Computed values

trigonal HgMo2Te4 (space group P-3m1, No. 164) by HSE06 -> theoretical least direct gap 1.26 eV, theoretical band gap with spin-orbit coupling 1.04 eV
Na6SeS5 (space group P321) by HSE06 -> theoretical least direct gap 2.14 eV, theoretical band gap with spin-orbit coupling 2.09 eV
ZrSiBr2F6 (space group P-421m) by HSE06 -> theoretical least direct gap 3.41 eV
W2TeSe3 (space group P63/mmc) by HSE06 -> theoretical least direct gap 1.66 eV, theoretical band gap with spin-orbit coupling 1.37 eV
rhombohedral TlIn3Ge4O14 (space group R-3m, No. 166) by HSE06 -> theoretical least direct gap 2.55 eV, theoretical band gap with spin-orbit coupling 2.48 eV
monoclinic Mo3O8 (space group C2/m, No. 12) by r2SCAN+U -> theoretical least direct gap 1.31 eV
stannite CuZn2GaS4 by HSE06 -> theoretical least direct gap 2.63 eV, theoretical band gap with spin-orbit coupling 2.63 eV
AlCrV2O6 (space group Ibca) by HSE06 -> theoretical least direct gap 2.82 eV, density 4.69 g/cm³, energy above competing phases 15 meV/atom